Simulation summary

* monoclinic HfO<sub>2</sub> (space group #14), hafnium–oxygen divacancy (Vac<sub>Hf</sub>–Vac<sub>O</sub>), ground-state structure at each charge state q: r2SCAN (remark: not checked against measurements) relaxation volume (charge state -3, electron reservoir at the VBM) 8.4 Å3, relaxation volume at charge -3, Fermi level at the bottom of the conduction band 5.7 Å3
* diamond (C), nitrogen–nitrogen complex (N<sub>C</sub>–N<sub>C</sub>), ground-state structure at each charge state q: r2SCAN defect relaxation volume for q = 0 1.4 Å3, strain derivative of the formation energy in charge state 0 under tensile biaxial strain in the (001) plane -71 meV/%, strain derivative of the defect formation energy for uniaxial stress along [110] (tensile strain positive), charge state 0, minimum over defect orientations -158 meV/%, strain derivative of the defect formation energy for uniaxial stress along [110] (tensile strain positive), charge state 0, maximum over defect orientations 88 meV/%
* rhombohedral LaAlO3 (space group R-3c), Cu on Al's site, in its lowest form at each charge: HSE06 (remark: rough, as the host's stress is far from linear; not checked against measurements) defect relaxation volume for q = 0 3.6 Å3
* diamond cubic Si (space group #227), bromine interstitial defect (Br<sub>i</sub>), lowest-energy structure on the migration pathway: HSE06 (remark: a rival form or path lies close; the same calculation in r2SCAN missed its lab check) relaxation volume (charge state +1, electron reservoir at the VBM) 23.7 Å3, relaxation volume at charge +1, Fermi level at the bottom of the conduction band 20.8 Å3
* ordered Hf<sub>0.5</sub>Zr<sub>0.5</sub>O<sub>2</sub> (space group #7), silicon interstitial defect (Si<sub>i</sub>), chemically ordered alloy, most stable configuration on the diffusion path: r2SCAN (remark: a rival form or path lies close; not checked against measurements) relaxation volume (charge state +4, electron reservoir at the VBM) 18.7 Å3, relaxation volume at charge +4, Fermi level at the bottom of the conduction band 27.0 Å3
* diamond-cubic Ge (space group Fd-3m), interstitial Sn, in the lowest form on its migration path: r2SCAN (remark: a rival form or path lies close; this method missed its lab check) relaxation volume (charge state +2, electron reservoir at the VBM) 35.5 Å3, relaxation volume at charge +2, Fermi level at the bottom of the conduction band 50.4 Å3
* bixbyite In<sub>2</sub>O<sub>3</sub>, titanium–vacancy complex (Ti<sub>In</sub>–Vac<sub>In</sub>), ground-state structure at each charge state q: DD-r2SCAN (remark: not checked against measurements) relaxation volume (charge state -2, electron reservoir at the VBM) -1.4 Å3, relaxation volume at charge -2, Fermi level at the bottom of the conduction band -12.8 Å3, (dE_f/dε_∥)_min over orientations, (001) biaxial strain, tension positive, q = -2, E<sub>F</sub> = E<sub>VBM</sub> -36 meV/%, max. slope of formation energy vs. (001) biaxial tensile strain across orientational variants of the defect, q = -2, E<sub>F</sub> = VBM 53 meV/%, dE_f/dε for uniaxial stress ∥ [110] (ε > 0 in tension, q = -2, E<sub>F</sub> = E<sub>VBM</sub>, min. over orientations) -27 meV/%, maximum strain derivative of the defect formation energy over orientations, uniaxial tension along [110], charge state -2, Fermi level at the VBM 45 meV/%
* α-Al<sub>2</sub>O<sub>3</sub>, chlorine–vacancy complex (Cl<sub>O</sub>–Vac<sub>O</sub>), ground-state structure at each charge state q: HSE06 (remark: not checked against measurements) defect relaxation volume for q = 0 13.9 Å3